{"compound": "HfCl", "space_group": "R-3m", "method": "r2SCAN+D4", "magnetic moment per atom [μB/atom]": 0.00}
{"compound": "pyroxene CaZnGe2O6", "method": "HSE06", "magnetic moment per atom [μB/atom]": 0.00}
{"compound": "Mg3BiSb", "space_group": "P3m1", "method": "HSE06", "magnetic moment per atom [μB/atom]": 0.00}
{"compound": "NaGe3P3", "space_group": "Pmc21", "method": "r²SCAN", "magnetic moment per atom [μB/atom]": 0.00}
{"compound": "ScTi15N8", "space_group": "Imm2", "method": "r²SCAN", "magnetic moment per atom [μB/atom]": 0.00}
{"compound": "Li2CoSiO4", "space_group": "Pmn21", "method": "r2SCAN+U", "magnetic moment per atom [μB/atom]": 0.00}
{"compound": "CaPd2As", "space_group": "Pnma", "method": "r²SCAN", "magnetic moment per atom [μB/atom]": 0.00}
{"compound": "CuRhTe4", "space_group": "P2/m", "method": "r²SCAN", "magnetic moment per atom [μB/atom]": 0.00}
{"compound": "Sc4Te5S", "space_group": "C2/m", "method": "r2SCAN+rVV10", "magnetic moment per atom [μB/atom]": 0.00}
{"compound": "Co17Ni12", "space_group": "I-43m", "method": "r²SCAN", "magnetic moment per atom [μB/atom]": 1.38}
{"compound": "Sc6Cu2In", "space_group": "Immm", "method": "r²SCAN", "remark": "the magnetic order is undecided", "magnetic moment per atom [μB/atom]": 0.09}
{"compound": "Ba7TiW8O32", "space_group": "P1", "method": "B3LYP", "remark": "the magnetic order is undecided", "magnetic moment per atom [μB/atom]": 0.04}
{"compound": "Y2CdGe2", "space_group": "Cmmm", "method": "r²SCAN", "magnetic moment per atom [μB/atom]": 0.00}
{"compound": "Al3TiN4", "space_group": "Pm-3m", "method": "GGA-PBEsol", "magnetic moment per atom [μB/atom]": 0.00}
{"compound": "Gd5Si2BO13", "space_group": "Pm", "method": "r²SCAN", "remark": "the magnetic order is undecided", "magnetic moment per atom [μB/atom]": 0.33}
{"compound": "Ti3VAl2N2", "space_group": "P3m1", "method": "r²SCAN", "magnetic moment per atom [μB/atom]": 0.00}